Calculated properties

In-doped Si<sub>3</sub>Ge (P-4m2, 1.04% of Si sites substituted, 3.8×10²⁰ cm⁻³), ordered alloy, periodic array of neutral dopants, site beside 2 Si and 2 Ge, at the undoped r2SCAN lattice, site symmetry mm2, no spin-orbit coupling | DFT-r2SCAN (remark: the same calculation in HSE06 missed its lab check; another form is close in energy, and other methods may prefer it) | theoretical change in the band gap on doping (between the host-like band edges) -0.104 eV
C in Fd-3m, Al on C's site, net spin 1 μB at charge 0 and 0 μB at charge -1 | DD-r2SCAN | mass-weighted displacement ΔQ between the charge states (0/-1) 0.38 amu^½ Å | largest displacement of an atom between the charge states (0/-1) 0.05 Å
Ru(0001) (clean surface), reaction Ru(tmm)(CO)3 → Ru(tmm)(CO)2* + CO* (Ru(tmm)(CO)3 = tricarbonyl(trimethylenemethane)ruthenium) at a full inhibitor layer of butanethiol (bound by BuSH → C4H9S* + ½ H2; 5.7 per nm²), lateral cell area 1.57 nm², under 10 Pa of gas | transition-state theory on optB88-vdW//r2SCAN+rVV10 (remark: not checked against measurements; from a constrained structure, not a true saddle; the final products' energy is unknown; the inhibitors move aside, over an unknown barrier; the top may be a constrained point on the way into the layer; with estimated vibrations) | log10 of the net rate per site in s⁻¹, ignoring competing reactions (150 °C) -53.0 | log10 of the net rate per site in s⁻¹, ignoring competing reactions (250 °C) -43.1 | log10 of the net rate per site in s⁻¹, ignoring competing reactions (350 °C) -36.3
gas-phase reaction Mg(NHtBu)2 → Mg(NHtBu) + NHtBu | CCSD(T)//PBE0-D3(BJ) (remark: not checked against measurements) | bond dissociation enthalpy at 298 K 331.5 kJ/mol
gas-phase reaction AuCl(OH2) → AuCl + H2O | a collision-limit estimate on r2SCAN-D4//PBE0-D3(BJ) (remark: not checked against measurements) | log10 of an upper bound on the high-pressure rate constant in s⁻¹ (200 °C) 3.3 | log10 of an upper bound on the high-pressure rate constant in s⁻¹ (300 °C) 5.6 | log10 of an upper bound on the high-pressure rate constant in s⁻¹ (400 °C) 7.2
Ge(OMe)4 adsorbed on α-cristobalite SiO2(101) with 4.9 single silanols per nm², coverage 0.61 × 10¹⁴ cm⁻², molecular state | ωB97M-V//r2SCAN+rVV10 (remark: the same calculation in r2SCAN+rVV10 missed its lab check) | adsorption energy (negative if bound) -1.14 eV
gas-phase dissociative electron attachment e⁻ + AsMe2(SMe) → AsMe2⁻ + SMe | CCSD(T)//ωB97X-D3(BJ) (remark: not checked against measurements) | thermochemical threshold energy at 0 K 1.91 eV
YF3(010), reaction Y(PMe3)* + 3 F* → Y vacancy + YF3(PMe3)(g) at a top Y atom (originally bonded to 8 F), 1.66 nm² cell | RPBE//r2SCAN+rVV10 (remark: not checked against measurements) | desorption energy of the etch product 2.68 eV
non-crystalline In–Ga–Zn oxide with [In]:[Ga]:[Zn] = 1:1:2, Zn atom (bonded to 4 O at 1.92 to 2.09 Å), defect-free, melt-quenched sample 4 | HSE06 on r2SCAN geometries (remark: such values missed their lab check; a learned potential made the glass) | quadrupole coupling C_Q of ⁶⁷Zn 32.4 MHz
In<sub>2</sub>Sr<sub>4</sub>N in No. 141, at the r2SCAN equilibrium geometry | PBEsol + Boltzmann transport with a constant mean free path (remark: the same calculation in r2SCAN missed its lab check; so anisotropic that a polycrystal's value can lie far from the mean) | ordinary weak-field Hall coefficient at 295 K (negative if electron-like) (field along a) 21.5 ×10⁻¹⁰ m³/C | ordinary weak-field Hall coefficient at 295 K (negative if electron-like) (field along c) 7.83 ×10⁻¹⁰ m³/C | ordinary weak-field Hall coefficient at 295 K (negative if electron-like) (averaged over directions) 17.0 ×10⁻¹⁰ m³/C
adatom of hydrogen on the (110)-oriented tungsten surface, lowest-energy site at a coverage of 1.8 H/nm² | RPBE on rescaled rev-vdW-DF2 geometries (remark: the same calculation in rev-vdW-DF2 missed its lab check on pure metals) | adsorption energy (H taken from gaseous ½ H2, negative if exothermic) -0.61 eV
otherwise Cl-covered Si(001)-2×1 with rebonded SB steps, reaction CH3* + H* → CH4(g) (recombinative desorption) at two neighbouring rebonded atoms at a step's foot (Si-CH3 and Si-H), 4.73 nm² cell | r2SCAN+rVV10 (remark: not checked against measurements; a state with two lone dangling bonds may have a lower, spin-polarized form) | reaction energy (to the separated products) 2.19 eV | reaction energy (to the adsorbed products, before desorption) 2.04 eV | desorption energy of the gaseous product 0.15 eV
gas-phase dissociation Me2SO2⁺ → CH3SO2 + CH3⁺, parent molecule: dimethyl sulfone | ωB97M-V//ωB97X-D3(BJ) (remark: not checked against measurements) | dissociation energy at 0 K 2.26 eV
amorphous InGaZnO<sub>4</sub> cooled from the melt at 270 K/ps, O atom (bonded to 1 In, 1 Ga and 1 Zn; 3.46 Å from the defect) at an O vacancy holding one H (charge -1; as H on metal; the missing O was bonded to 2 In and 1 Zn; nearest metals In at 1.9 Å, In at 2.0 Å, In at 2.6 Å, Ga at 3.2 Å and Ga at 3.3 Å) | DFT-r2SCAN (remark: such values missed their lab check; a learned potential made the glass; metals trap two of the electrons, and in HSE06 such forms are almost never as stable as charge +1; includes a lasting rearrangement of the glass) | quadrupole coupling C_Q of ¹⁷O 4.30 MHz | field-gradient asymmetry η 0.07
wurtzite GaN, As<sub>N</sub>–V<sub>Ga</sub> pair, charge -2, spin 1/2, about Cs symmetry, nucleus: Ga with 4 N at 1.94 to 1.95 Å, 5.41 Å from the atom with the most spin, mean of 2 alike | PBEsol on HSE06 geometries | quadrupole coupling eQVzz/h of ⁶⁹Ga 2.81 MHz | net spin on the atom (in its Voronoi cell) 0.004 electrons
GeSi<sub>3</sub> in No. 115, Fe<sub>i</sub>, ordered alloy | DFT-r2SCAN (remark: a lower state may be missing) | unpaired electrons (charge +1) 3 | unpaired electrons (charge 0) 2 | local moment on the Fe atom (charge +1, in its PAW sphere) 2.55 μB | local moment on the Fe atom (charge 0, in its PAW sphere) 2.05 μB
t-phase ZrO<sub>2</sub> (P42/nmc) with 6.25% Al (cation-site basis) and 1.56% compensating O vacancies (O-site basis), in-plane lattice fixed to the polar phase's (111) plane at +3% biaxial strain, most stable orientation of this phase, one Zr<sub>30</sub>Al<sub>2</sub>O<sub>63</sub> special quasirandom structure | DFT-r2SCAN (remark: the same calculation in r2SCAN+rVV10 missed its lab check; the tetragonal cell is distorted, and is tetragonal only on average) | energy relative to the monoclinic film 9.6 meV per formula unit
reaction of adsorbed WO(OH)Cl<sub>2</sub> with adsorbed H to form adsorbed WOCl<sub>2</sub> and adsorbed H<sub>2</sub>O on the Si-terminated (112) surface of WSi<sub>2</sub> in the tetragonal structure | harmonic transition-state theory on rev-vdW-DF2 (remark: this method missed its lab check on barriers; the surface itself rearranges; the saddle is only one stage's, and another may be higher; DFT didn't follow the whole path) | log10 of the forward rate constant in s⁻¹ (200 °C, per site at unit coverages) -8.5 | log10 of the forward rate constant in s⁻¹ (300 °C, per site at unit coverages) -4.3 | log10 of the forward rate constant in s⁻¹ (400 °C, per site at unit coverages) -1.3
polar o-HfO<sub>2</sub> (110) (bulk Pmn2_1, free-standing slab, 5 cation layers), 3.4 × 5.1 × 3.8 Å cell setting, bare surfaces, lateral lattice parameters relaxed, areas from the unrelaxed slab | r2SCAN on r2SCAN+rVV10 geometries (remark: not checked against measurements) | energy of the crystal that it was cut from relative to the bulk monoclinic (P21/c) phase 125.0 meV per cation
otherwise H-covered 4H-SiC(000-1), reaction C3H8(g) → CH(CH3)2* + H* (dissociative adsorption) at two neighbouring top atoms (bare C and bare C), 0.98 nm² cell | HSE06-D3(BJ)//r2SCAN+rVV10 (remark: r2SCAN+rVV10 missed its lab check on barriers; a lower path may exist; a spin crossing wasn't calculated) | activation barrier (from the adsorbed state) 0.48 eV | transition-state energy (relative to the separated reactants) 0.08 eV | reverse barrier 3.31 eV | overall barrier (largest rise from any state to a later one) 0.48 eV
an N dangling bond (backed by two Si) with added H near the interface of Si3N4 on Si(001), 1.4 Å into the amorphous Si3N4 from interface 2 | DFT-HSE06 (remark: one site in one model; a lower structure may be missing; not checked against measurements) | binding energy (positive if bound) relative to a free H atom (charge 0 before and after) 4.83 eV | binding energy (positive if bound) relative to a free H atom (Fermi level at the VBM of Si) 4.51 eV | binding energy (positive if bound) relative to a free H atom (Fermi level at mid-gap of Si) 3.95 eV | binding energy (positive if bound) relative to a free H atom (Fermi level at the CBM of Si) 3.39 eV
the reaction MoH* → Mo* + H* on Mo(111) | rev-vdW-DF2 (remark: this method puts whole depositions too far uphill) | reaction energy (each species adsorbed separately) 0.06 eV
HCl adsorbate on a bare α-Al<sub>2</sub>O<sub>3</sub>(0001) slab, coverage 0.73 per nm², reacted: split into Cl (on Al) and H (on O), 1 Cl-H bond opened | r2SCAN+rVV10 (remark: not checked against measurements) | reactive adsorption energy from the gas (negative if exothermic) -2.25 eV
non-crystalline In–Ga–Zn oxide with [In]:[Ga]:[Zn] = 5:1:6, O atom (bonded to 1 In and 3 Zn; 3.25 Å from the defect) at an O vacancy (charge +2; the missing O was bonded to 2 In and 2 Zn; nearest metals In at 2.5 Å, Zn at 2.6 Å, Zn at 2.6 Å, Zn at 2.6 Å and In at 2.7 Å) | DFT-r2SCAN (remark: such values missed their lab check; a learned potential made the glass) | quadrupole coupling C_Q of ¹⁷O 3.39 MHz | field-gradient asymmetry η 0.61
non-crystalline In–Ga–Zn oxide with [In]:[Ga]:[Zn] = 2:1:1, O atom (bonded to 2 In and 1 Ga at 1.85 to 2.18 Å), defect-free, melt-quenched sample 5 | LAK on r2SCAN geometries (remark: such values missed their lab check; a learned potential made the glass) | quadrupole coupling C_Q of ¹⁷O 3.36 MHz
amorphous Ta2O5 with 4.7 OH per nm², reaction O-[C3H9Si]* + MoCl5 → O-MoCl4* + [C3H9Si]Cl at a full inhibitor layer of (dimethylamino)trimethylsilane (bound by SiMe3(NMe2) + H* → SiC3H9* + C2H7N; 3.9 per nm²), 1.27 nm² cell | HSE06-D3(BJ)//r2SCAN+rVV10 (remark: not checked against measurements; one patch of a glass that a learned potential made; other bonds change too; the slab has a lower form) | reaction energy (from the separated reactants to the adsorbed products) 1.12 eV | reaction energy (from the separated reactants to the separated products) -1.13 eV
gas-phase reaction NbI<sub>5</sub> + CH<sub>3</sub>OH → Nb(CH<sub>3</sub>O)I<sub>4</sub> + HI | PW6B95-D3(BJ)//ωB97X-D3(BJ) (remark: the same calculation in ωB97M-V missed its lab check on transition metals' reaction enthalpies) | reaction enthalpy at 298 K -36.6 kJ/mol
thermal ALD of RuAl on Al-terminated RuAl(100) from RuCp2, then Al(C2H5)3, doses: 10 Pa for 2 s then 100 Pa for 10 s, with 5 s purges | a mean-field microkinetic model on optB88-vdW//rev-vdW-DF2 (worse than guessing on published processes) (remark: this model missed its lab check; the model has no sink for the precursor's carbon, so any that stays limits growth; the cycles deposit an excess of the co-reactant's metal, off the film's composition, with solid Al4C3 favoured; the co-reactant alone keeps depositing its own metal) | net Al growth per cycle (300 °C) 9500 atoms/nm² | net Ru growth per cycle (300 °C) 0.16 atoms/nm² | net Al growth per cycle (400 °C) 340000 atoms/nm² | net Ru growth per cycle (400 °C) 0.40 atoms/nm²
antimony–tellurium neutral-atom pair in isolation, lowest-energy electronic solution found, classical scattering integral over the repulsive part of the pair potential, energy as E<sub>CM</sub> | scalar-relativistic CCSD(T) (remark: not checked against measurements) | momentum-transfer cross section (at 100 eV) 5.81 Å² | momentum-transfer cross section (at 300 eV) 3.74 Å²
iodine–mercury neutral-atom pair in isolation, lowest-lying state found, measured from the free-atom dissociation limit | scalar-relativistic CCSD(T) (remark: not checked against measurements) | interaction energy (1.6 Å apart) 28.50 eV | interaction energy (1.8 Å apart) 12.20 eV | interaction energy (2 Å apart) 4.773 eV | interaction energy (2.2 Å apart) 1.456 eV | interaction energy (2.4 Å apart) 0.080 eV | interaction energy (2.6 Å apart) -0.386 eV
wurtzite AlN with 8.33% Y on the cation sublattice, (0001) film, +2% biaxial strain, one Al<sub>44</sub>Y<sub>4</sub>N<sub>48</sub> SQS | DFT-PBEsol (remark: the same calculation in r2SCAN+rVV10 missed its lab check) | optical permittivity perpendicular to c 4.90 | optical permittivity along c 5.09
ruthenium–tungsten neutral-atom pair in isolation, spin-polarized (unrestricted), lowest state found | scalar-relativistic LDA (remark: unlike r2SCAN's) | net number of unpaired spins (0.6 Å apart) 2